Calculations on CoPt2PdSi4 [Pm] with r²SCAN yield an energy of formation of -0.61 eV per atom.